Computed values

- Y$_5$Cu$_4$In (P4/mmm, tetragonal): r2SCAN electrons per atom (filled shells, In 5p) 2.3, band centre from the Fermi level (filled shells, In 5p) -2.12 eV
- FeNiGa (P3m1, trigonal): r2SCAN electrons per atom (filled shells, Fe 3d) 6.8, band centre from the Fermi level (filled shells, Fe 3d) -2.73 eV, electrons per atom (filled shells, Ni 3d) 8.9, band centre from the Fermi level (filled shells, Ni 3d) -2.44 eV, electrons per atom (filled shells, Ga 4s) 1.2, band centre from the Fermi level (filled shells, Ga 4s) -7.74 eV
- PbCeAg$_2$Cl$_8$ (P2/m, monoclinic): r2SCAN+rVV10 electrons per atom (filled shells, Ce 4f) 1.0, band centre from the valence band top (filled shells, Ce 4f) -1.84 eV, electrons per atom (filled shells, Cl 3p) 5.4, band centre from the valence band top (filled shells, Cl 3p) -2.86 eV
- YNiNpO6 (P-31c): r2SCAN+U electrons per atom (filled shells, Y 4d) 1.0, band centre from the valence band top (filled shells, Y 4d) -2.99 eV, electrons per atom (filled shells, Ni 3d) 8.2, band centre from the valence band top (filled shells, Ni 3d) -2.60 eV, electrons per atom (filled shells, Np 6d) 1.7, band centre from the valence band top (filled shells, Np 6d) -3.99 eV
- Ti$_3$Ta$_2$Al$_2$ (R$\bar{3}$m, rhombohedral): r2SCAN electrons per atom (filled shells, Ti 3d) 2.9, band centre from the Fermi level (filled shells, Ti 3d) -1.41 eV, electrons per atom (filled shells, Ta 5d) 4.1, band centre from the Fermi level (filled shells, Ta 5d) -1.67 eV, electrons per atom (filled shells, Al 3p) 2.5, band centre from the Fermi level (filled shells, Al 3p) -2.47 eV
- Na$_2$SnTeO$_6$ (P$\bar{3}$1c, trigonal): r2SCAN electrons per atom (filled shells, Sn 5s) 0.7, band centre from the valence band top (filled shells, Sn 5s) -5.76 eV, electrons per atom (filled shells, Sn 5p) 0.9, band centre from the valence band top (filled shells, Sn 5p) -3.30 eV, electrons per atom (filled shells, Te 5s) 0.7, band centre from the valence band top (filled shells, Te 5s) -8.91 eV
- NbCrRuZn (F$\bar{4}$3m, cubic): r2SCAN electrons per atom (filled shells, Zn 3d) 9.9, band centre from the Fermi level (filled shells, Zn 3d) -7.37 eV
- YIn2GaI6 (R3): r2SCAN+rVV10 electrons per atom (filled shells, Y 4d) 1.8, electrons per atom (filled shells, In 5s) 2.0, band centre from the valence band top (filled shells, In 5s) -2.78 eV, electrons per atom (filled shells, In 5p) 0.9, electrons per atom (filled shells, Ga 4s) 1.9, band centre from the valence band top (filled shells, Ga 4s) -3.59 eV
- SrPd(SeO$_3$)$_2$ (C2/c, monoclinic): r2SCAN electrons per atom (filled shells, Pd 4d) 8.6, band centre from the valence band top (filled shells, Pd 4d) -1.90 eV, electrons per atom (filled shells, Se 4p) 2.1, band centre from the valence band top (filled shells, Se 4p) -5.75 eV, electrons per atom (filled shells, O 2p) 4.9, band centre from the valence band top (filled shells, O 2p) -3.72 eV
- Sm$_3$Co$_{11}$B$_4$ (P6/mmm, hexagonal): r2SCAN electrons per atom (filled shells, Sm 5d) 2.4, band centre from the Fermi level (filled shells, Sm 5d) -2.87 eV, electrons per atom (filled shells, Co 3d) 7.8, band centre from the Fermi level (filled shells, Co 3d) -2.41 eV, electrons per atom (filled shells, B 2p) 2.6, band centre from the Fermi level (filled shells, B 2p) -3.96 eV
- Ti$_3$In$_3$Al$_2$ (P$\bar{6}$2m, hexagonal): r2SCAN electrons per atom (filled shells, Ti 3d) 3.0, band centre from the Fermi level (filled shells, Ti 3d) -1.52 eV, electrons per atom (filled shells, In 5s) 1.0, band centre from the Fermi level (filled shells, In 5s) -6.25 eV, electrons per atom (filled shells, In 5p) 2.2, band centre from the Fermi level (filled shells, In 5p) -3.45 eV
- K$_2$PaF$_6$ (P$\bar{6}$2m, hexagonal): r2SCAN electrons per atom (filled shells, F 2p) 5.5, band centre from the valence band top (filled shells, F 2p) -6.23 eV